Calculated properties

| Compound | Space group | Method | Remark | Electronic density of states near the Fermi level (within about 0.2 eV) [states/eV per atom] |
|---|---|---|---|---|
| Ru₂AgCu₅ | P3m1 | DFT-HSE06 | doubtful: the average over energy may be far from the value at the Fermi level itself, and can even change the other way | 0.415 |